DFT results

formula & case & functional & remark & result \\
\hline
bare TiSi2 (001) substrate (C54 phase) & surface Ti atom (bonded to 8 Si, and to Cl and Ta of the adsorbate; level with the adsorbate-free surface's top heavy atom; one of 2 alike) beside reacted TaCl5 (split into Cl4Ta (on Si and Ti) and Cl (on Ti)), coverage 0.64 × 10¹⁴ cm⁻² & r²SCAN ΔSCF on r²SCAN+rVV10 geometries & its lab check passed, but had no case like this; the thin slab distorts; the surface is metastable, as it has a lower form; other products may be lower & XPS chemical shift of Ti 2p3/2 from the substrate component 0.66 eV; initial-state term of ΔE_B(Ti 2p3/2) relative to the substrate line 0.96 eV; core-hole screening contribution to the Ti 2p3/2 BE shift relative to the substrate signal -0.30 eV \\
clean TiN(100) & surface Ti atom (bonded to 5 N, and to S of the adsorbate; 0.1 Å below the adsorbate-free surface's top heavy atom) beside intact adsorbed thiophene, coverage 0.86 × 10¹⁴ cm⁻² & PBEsol ΔSCF on r²SCAN+rVV10 geometries & its lab check passed, but had no case like this & XPS chemical shift of Ti 2p3/2 from the substrate component 0.06 eV \\
surface-hydroxylated anatase TiO2(001) (4.7 OH_t/nm²) & Ti atom (in C9H21O3Ti; bonded to 3 O, and to 2 O of the surface) of the adsorbed product of the step O-H* + Ti(OiPr)4 → O-Ti(OiPr)3* + iPrOH, coverage 0.78 × 10¹⁴ cm⁻² & HSE06 ΔSCF on r²SCAN+rVV10 geometries & its lab check passed, but had no case like this; the real surface's full reconstruction is left out; the product may have lower forms; less sure for a transition metal in a compound & XPS chemical shift of Ti 2p3/2 from the substrate component -1.12 eV \\